We ran TM on the (010) surface of TmSeO₃Cl (Pnma, #62) (film thickness 6.9 Å) and found that its ionization energy is 7.08 eV. When a sheet of TiMo4S8Se2 is calculated with HSE06 (remark: doubtful), the ionization energy is 5.96 eV. When the (001) surface of Pb₂CdS₃ (Immm, #71) (film thickness 12.1 Å) is calculated with PBEsol, the ionization energy is 4.54 eV. When the (010) surface of HfTi₂SiO₈ (Cmm2, #35) (film thickness 9.7 Å) is calculated with r²SCAN+D3(BJ), the ionization energy is 7.24 eV.